DD-PBE0 on HSE06 geometries gives a defect pair of gallium replacing zirconium and niobium replacing zirconium in monoclinic zirconium oxide (charge -1, spin 1/2, about C1 symmetry, nucleus: O with 1 Nb at 2.00 Å and 2 Zr at 2.10 to 2.14 Å, 2.0 Å from the atom with the most spin) (remark: the sign means little, as η is near 1) a ¹⁷O quadrupolar coupling constant C_Q of -1.39 MHz.
HSE06 gives titanium replacing hafnium in hafnium dioxide [Pca2_1, #29] (charge -2, spin 1, about C1 symmetry, nucleus: O with 2 Hf at 2.03 to 2.04 Å and 1 Ti at 2.15 Å, 2.15 Å from the atom with the most spin) (remark: the electron may be partly the host's own; the sign means little, as η is near 1) a ¹⁷O quadrupolar coupling constant C_Q of 1.24 MHz and an EFG asymmetry parameter η of 0.92.
r²SCAN on HSE06 geometries gives a defect pair of lanthanum replacing aluminum and a hydrogen interstitial defect in α-aluminium oxide (charge 0, spin 1/2, about C1 symmetry, nucleus: O with 4 Al at 1.87 to 1.97 Å and 1 H at 2.02 Å, 2.02 Å from the atom with the most spin) (remark: this charge is never the stable one) a ¹⁷O quadrupolar coupling constant C_Q of 2.23 MHz and a net unpaired spin inside the atomic Voronoi polyhedron of 0.058 electrons.
r²SCAN on HSE06 geometries predicts that Ti on Hf's site in HfSiO4 [I41/amd] (charge +1, spin 1/2, about C1 symmetry, nucleus: O with 1 Si at 1.61 Å and 2 Hf at 2.11 to 2.26 Å, 2.62 Å from the atom with the most spin) has a ¹⁷O quadrupolar coupling constant C_Q of -2.19 MHz and a net unpaired spin inside the atomic Voronoi polyhedron of 0.046 electrons.
r²SCAN on HSE06 geometries gives a defect pair of lanthanum replacing zirconium and titanium replacing hafnium in hafnium zirconate [Pc, #7] (polar orthorhombic phase, Hf and Zr in alternate (001) planes, charge 0, spin 1/2, about C1 symmetry, nucleus: O with 2 Zr at 2.05 to 2.18 Å and 1 Hf at 2.11 Å, 2.62 Å from the atom with the most spin) (remark: a lower, rearranged state exists; the sign means little, as η is near 1) a ¹⁷O quadrupolar coupling constant C_Q of 0.75 MHz.